DFT (r2SCAN) gives a silicon–zinc defect pair (SiGa–ZnGa) in β-Ga<sub>2</sub>O<sub>3</sub> in C2/m (net charge 0, gallium site of coordination number 4, defect symmetry C1) an interatomic distance d_Si–O from the defect Si, averaged over 4 adjacent O atoms of 1.650 Å and a total spin moment m<sub>spin</sub> of 0 μB.